DFT results

| compound | space group | case | theory | result |
|---|---|---|---|---|
| C3F6 | P-1 | at a pressure of 2 GPa | HSE06+D3(BJ) | lowest optical-branch frequency at the BZ center (negative for an imaginary mode) 45.66 cm^-1 |
| NbMoCo4 | F-43m | - | MACE-MPA-0 (machine-learned potential) | bulk modulus B 212 GPa |